When thermal ALD of NiSi on Ni/Si-terminated NiSi(010) (axes b < a < c) from NiCp(NO), then Si3H8 (doses: 10 Pa for 2 s then 100 Pa for 10 s, with 5 s purges) is calculated with a mean-field microkinetic model on optB88-vdW//rev-vdW-DF2 (worse than guessing on published processes) (remark: this model missed its lab check; growth from the precursor alone may be false; the model has no sink for the precursor's carbon, so any that stays limits growth; no growth of NiSi, with solid Si3N4 favoured; that may be false, as this functional puts deposition too far uphill), the net Ni GPC at 400 °C is 0.00 atoms/nm² and the net Si GPC at 400 °C is 0.00 atoms/nm².

We ran a mean-field microkinetic model on rev-vdW-DF2 (worse than guessing on published processes) on thermal ALD cycle Ni(CH2CHCH2)2/purge/O3/purge/H2/purge for Ni growth on Ni(111) (doses: 10 Pa for 2 s then 100 Pa for 10 s then 100 Pa for 10 s, with 5 s purges) (remark: this model missed its lab check; may miss an oxide, with no Hubbard U; the model has no sink for the precursor's carbon, so any that stays limits growth; by-products leave only because the model's crowding weakens their binding; self-limited growth) and found that its net Ni GPC at 100 °C is 1.7 atoms/nm² and its net Ni GPC at 200 °C is 1.9 atoms/nm².